Simulation summary

bare wurtzite ZnO(10-10), surface Zn atom (bonded to 3 O, and to N of the adsorbate; level with the adsorbate-free surface's top heavy atom; Zn-O 1.94 to 2.06 Å, Zn-adsorbate N 2.03 Å) beside the adsorbed product of the step Hf(NMe2)4 → Hf(NMe2)3* + NMe2*, coverage 0.75 per nm² | PBEsol ΔSCF on r2SCAN+rVV10 geometries (remark: its lab check passed, but had no case like this; the product may have lower forms) | core-level Zn 2p3/2 binding-energy shift (relative to the substrate's own line): 0.46 eV
bare amorphous InGaZnO4, surface Zn atom (bonded to 3 O, and to N of the adsorbate; 1.5 Å below the adsorbate-free surface's top heavy atom; one of 2 alike) beside intact adsorbed SiMe2(NMe2)2, coverage 0.86 per nm² | r2SCAN ΔSCF on r2SCAN+rVV10 geometries (remark: its lab check passed, but had no case like this; one small patch, and a learned potential made the glass) | core-level Zn 2p3/2 binding-energy shift (relative to the substrate's own line): 0.32 eV | initial-state part of the Zn 2p3/2 shift (relative to the substrate's own line): 0.31 eV | final-state (screening) part of the Zn 2p3/2 shift (relative to the substrate's own line): 0.01 eV